{"compound": "α-quartz SiO₂(0001) with 9.7 geminal silanols per nm², F-substituted at 6.3 OH sites per nm²", "system": "one impact of a neutral 25 eV Ar atom, incident along the normal, aimed at a point 0.1 Å from the highest Si atom, on a line that passes 1.10 Å from F 0.1 Å above the top and 1.50 Å from O 0.4 Å below the top, slab at 0 K", "method": "r2SCAN molecular dynamics", "remark": "not checked against measurements; one trajectory, not a mean", "polar emission angle of reflected argon, measured from the target normal [°]": 29, "angle between the incident and final velocities of the scattered Ar [°]": 151}